First-principles data

Formula; Space group; Case; Theory; Remark; Result
(100) La2Rh2In3 surface; C2/m; 4.7 Å thick layer; r2SCAN+SOC; -; DOS near EF (about ±0.2 eV) 0.731 states/eV per atom
(101) TaV2Mn3 surface; P4/mmm; 8.3 Å thick layer; DFT-PBEsol; -; DOS near EF (about ±0.2 eV) 0.942 states/eV per atom
(100) TiRh2 surface; Pnma; 10.5 Å thick layer; DFT (r2SCAN); -; DOS near EF (about ±0.2 eV) 0.713 states/eV per atom
(100) Fe4CoPdNi2 surface; I4mm; 7.2 Å thick layer; DFT (r2SCAN); -; "DOS near EF (about ±0.2 eV) 0.657 states/eV per atom; spin polarisation in the vicinity of the Fermi level -57.79 %; largest single-site spin moment (m_max) 3.277 μ_B"
(101) MgHf2Ir3 surface; P4/mmm; 12.0 Å thick layer; DFT (r2SCAN); -; DOS near EF (about ±0.2 eV) 0.409 states/eV per atom
V2W; -; thin film exposing the (10-10) face, roughly 11 Å in thickness, a {211} face of the cubic parent, outermost vanadium substituted with chromium; HISS+SOC; -; DOS near EF (about ±0.2 eV) 0.633 states/eV per atom
Sc2ZrCo3; P4/mmm; -; hybrid DFT (HSE06); -; "DOS near EF (about ±0.2 eV) 0.323 states/eV per atom; spin polarisation in the vicinity of the Fermi level 27.79 %; largest single-site spin moment (m_max) 1.490 μ_B"
Ti3In; Pm-3m; (111) surface, 4.7 Å film; r2SCAN+SOC; -; DOS near EF (about ±0.2 eV) 1.935 states/eV per atom
WTi2O6; -; thin film exposing the (10-10) face, thickness: approx. 13 Å, indexing: ordered cell, substitution: Mo for outermost Ti; MS0; -; "DOS near EF (about ±0.2 eV) 0.386 states/eV per atom; spin polarisation in the vicinity of the Fermi level 43.42 %; largest single-site spin moment (m_max) 0.595 μ_B"
(110) CaMgLaAg surface; P4mm; 8.0 Å thick layer; mBEEF; -; DOS near EF (about ±0.2 eV) 0.858 states/eV per atom
(11-20) YbZnSn surface; P63mc; 9.2 Å thick layer; DFT (r2SCAN); doubtful; DOS near EF (about ±0.2 eV) 1.831 states/eV per atom
SrCaPtAl; R3m; -; DFT (r2SCAN); -; "DOS near EF (about ±0.2 eV) 0.718 states/eV per atom; ⟨vF⟩ 4.635 10⁵ m/s"